Computed values

Calculations on the reaction CH3C(O)CC(CH)O* + O* → CH2C(O)CC(CH)O* + OH* on Ir(211) with rev-vdW-DF2 yield a C-H distance in the transition state (breaking bond) of 1.39 Å, a H-O distance in the transition state (forming bond) of 1.41 Å, a magnitude of the transition state's imaginary frequency (rigid slab) of 1456 cm-1, a net Bader charge on the adsorbate in the transition state of -1.36 e and a zero-point correction to the forward barrier of -0.15 eV.
With HISS, we obtain for H_i point defect near the interface of a-HfO₂ on a-InGaZn₄O₇ (amorphous InGaZn₄O₇ layer, 1.1 Å away from interface 1, bonded to 1 oxygen when the charge is +1, and to 1 hafnium and 1 zinc when it is -1) (remark: one site in one model; shallow levels aren't counted) a stable charge across the gap of amorphous InGaZn4O7 of 1 e.
Calculations on an ordered monolayer of the alkyne C10H18 (Si-H* + R-C≡CH → Si-CH=CHR*, R = octyl) on H/Si(111) (1 ML, on-top sites) (Γ = 5.21 molecules nm⁻², 2/cell) with optB88-vdW on rev-vdW-DF2 geometries (remark: this kind of calculation missed its lab check; such changes were mostly too negative) yield a change in work function on coating (the step in the vacuum level, with no band bending) of -1.13 eV.
Calculations on an O atom (bonded to C, and to Mo of the surface) of intact adsorbed CO2 on Mo(110) slab with a p(2×1) array of O adatoms in threefold-coordinated hollows (½ monolayer) (surface concentration Γ = 0.89 nm⁻²) with RPBE ΔSCF on r2SCAN+rVV10 geometries yield a core-level O 1s binding energy (from the Fermi level, calibrated to one measured line) of 530.54 eV.